DFT results

## AgBiS2 in #166, +3.6% uniaxial strain along [11-20]
GGA-PBEsol results
ΔE vs. the undeformed cell: 5.469 meV atom⁻¹
σ (uniaxial, tension positive): 2.289 GPa